Simulation summary

hexagonal SnZrS2 [#194]
functional: DFT-r2SCAN
imaginary part of the interband dielectric function at 3 eV: 7.8
imaginary part of the interband dielectric function at 5 eV: 9.3